Calculated properties

| formula | space group | case | theory | remark | result |
|---|---|---|---|---|---|
| Mo3B | Cmcm | N substituting for B, 1 in 6 | r²SCAN | - | substitution energy 1.16 eV |
| WMoGe$_2$ | - | (10-10)-oriented film, thickness ≈ 8 Å, Si substituted for the outermost Ge | PBEsol | - | mean distance to the closest neighbouring atom 2.492 Å; thickness between the outermost atoms 6.982 Å; shortest interatomic distance between a substituted site and the remainder of the film 2.471 Å |
| HfTiC$_2$ | P4/mmm | - | PW91 | doubtful: it includes the strain energy of another functional's geometry | E$_{form}$ -0.90 eV per atom |
| HfTi$_2$N$_3$ | P-3m1 | neutral point defect $\mathrm{V_{N}}$ (next to 3 Hf and 3 Ti), 24-atom host supercell, chemical potentials taken from the elemental phases | PET-MAD-S 1.6 (machine-learned potential) | - | formation energy 3.09 eV |
| RbTlO | P4/nmm | (100) slab, film thickness 10.2 Å | PBEsol | - | mean distance to the closest neighbouring atom 2.283 Å; slab thickness between the outermost nuclei 7.593 Å; smallest interatomic separation 2.055 Å |
| AlGa3Sb4 | P-43m | - | PET-OMat-S (machine-learned potential) | - | transverse acoustic velocity v$_T$ in polycrystalline form 2.455 km/s; elastic Debye temperature θ$_D$ 260.5 K |
| Al$_2$NP | P3m1 | (11-20) slab, film thickness 5.2 Å | PBE | - | computed minimum vertical band gap 1.639 eV |
| MgAu$_2$SiO$_4$ | P-3m1 | neutral point defect $\mathrm{V_{Mg}}$, calculated in a cell of 32 atoms | PBE | - | mean radial displacement of the defect's first coordination shell (positive outward) 0.024 Å; displacement d$_{max}$ of the most displaced host atom 0.058 Å |
| TiCoNiSi$_6$ | I4mm | - | SevenNet-0 (machine-learned potential) | - | E$_{form}$ -0.40 eV per atom |
| SnPtSe$_4$ | C2/m | - | vdW-DF-C09 | doubtful: the gap is so narrow that the bands may be crossed or inverted | computed minimum vertical band gap 0.442 eV |
| Ta2Si | I4/mcm | neutral Ta vacancy, 24-atom cell, Ta-rich | WC | doubtful: it includes the strain energy of another functional's geometry | formation energy 3.24 eV |
| GeSi$_3$ | R3m | (11-20) slab, 3.9 Å film with H-terminated surfaces | r²SCAN | - | z$_{max}$ − z$_{min}$ of the non-H nuclei in the slab 1.938 Å; smallest separation between two non-hydrogen atoms 2.340 Å |
| BeSiP$_2$ | R3m | - | PET-OMAD-S (machine-learned potential) | - | G$_H$ 58.29 GPa; E$_{Hill}$ 143.9 GPa; elastic stiffness c11 177.9 GPa; elastic stiffness c12 59.25 GPa; elastic stiffness c13 38.36 GPa; elastic stiffness c33 185.0 GPa |
| 211 MAX phase Nb$_2$AlC | - | - | PBE | - | D(E) averaged from about 0.4 eV below to about 0.4 eV above E$_F$ 0.368 states/eV per atom |
| CoNiGeSi | Pmn2$_1$ | (010) slab, film thickness 5.3 Å | r²SCAN | - | D(E) averaged from about 0.2 eV below to about 0.2 eV above E$_F$ 0.989 states/eV per atom |
| HfZrS$_2$Se$_2$ | Cm | atomically thin sheet, number of layers: 2 | PBE+D3(BJ) | - | mean distance to the closest neighbouring atom 2.583 Å; thickness between the outermost atoms 8.985 Å; average layer spacing d$_{avg}$ 5.932 Å |